ordered Ta0.5Nb0.5O2 (Cmmm, #65); DFT (r2SCAN); cell volume per atom: 12 Å3/atom
ordered In0.75Ga0.25S, sheet, in-plane strain: +1%, biaxial; HSE03; calculated energy gap: 2.5 eV
Nb3S4Se2, sheet; DFT (PBE) (remark: doubtful); work function φ: 5.8 eV
ordered Sc2Se0.5Te2.5 (Cm, #8); DFT (r2SCAN) (remark: doubtful: it includes the strain energy of another functional's geometry); ΔE_f: -1.3 eV per atom
Sn2AuPd (P-3m1, #164), uniaxial strain ∥ [0001]: +0.75%; DFT (PBE); lattice constant a: 4.229 Å; c: 5.721 Å; ρ_calc: 10.13 g/cm³; mean nearest-neighbor separation: 2.805 Å; shortest Pd–neighbor distance in the first coordination shell: 2.786 Å; largest Pd–ligand distance in the first coordination shell: 2.861 Å
zinc-blende Sn0.5Ge0.5, +1.5% [110]/[001] shear strain; DFT (PBE); average DOS within approximately ±0.2 eV of the Fermi level: 0.056 states/eV per atom; energy relative to the unstrained structure: 0.632 meV/atom; stress in shear: 0.476 GPa
Zn5MgO6 (P31m, #157), -0.75% equibiaxial strain in (0001); DFT (PBE); lattice constant a: 5.651 Å; c: 5.323 Å; ρ_calc: 5.045 g/cm³; mean nearest-neighbor separation: 1.990 Å; shortest Mg–neighbor distance in the first coordination shell: 1.977 Å; largest Mg–ligand distance in the first coordination shell: 1.989 Å
hexagonal CdS, (10-10)-plane biaxial strain: +2%, cell clamped out of plane; DFT (PBEsol); energy relative to the unstrained structure: 7.128 meV/atom; average in-plane stress (σ_xx + σ_yy)/2 (tensile > 0): 2.516 GPa
ZrCo2Si2 (I4/mmm, #139), +1.5% [100]/[001] shear strain; DFT (PBE); average DOS within approximately ±0.2 eV of the Fermi level: 0.524 states/eV per atom; energy relative to the unstrained structure: 1.114 meV/atom; stress in shear: 1.756 GPa
spinel Co3O4; DFT (PBEsol) (remark: not the ground state); ρ_calc: 6.289 g/cm³; mean nearest-neighbor separation: 1.900 Å; lattice constant a: 7.982 Å; mean first-shell distance at the Co site: 1.901 Å [measured: density 6.11 g/cm³ (spinel, X-ray density), a = 8.11 Å (spinel)]
AuMgNa4 (I422, #97), +1.5% equibiaxial strain in (110); MACE-MPA-0 (machine-learned potential); energy relative to the unstrained structure: 1.492 meV/atom; average in-plane stress (σ_xx + σ_yy)/2 (tensile > 0): 0.533 GPa
SnAl2BaO6 (R32, #155); DFT (PBEsol); ΔE_f: -2.4 eV per atom
ordered Sn0.2Si0.8C (R3m, #160), +1% equibiaxial strain in (10-10); GFN1-xTB (tight binding); hole effective mass (harmonic mean over directions): 1.006 m_e; energy relative to the unstrained structure: 3.081 meV/atom; average in-plane stress (σ_xx + σ_yy)/2 (tensile > 0): 4.179 GPa
L21 SnMnNi2; DFT (PBE); lattice constant a: 6.058 Å; ρ_calc: 8.693 g/cm³; mean nearest-neighbor separation: 2.623 Å [measured: a = 6.059 Å (D0_3)]
CdCu3O4 (Pm), +1.2% biaxial strain in the (001) plane; PET-OMat-S (machine-learned potential); cell volume per atom: 13 Å3/atom
RuHfSr2O6 (C2/m, #12), +4.5% equibiaxial strain in (001); MACE-MPA-0 (machine-learned potential); cell volume per atom: 14 Å3/atom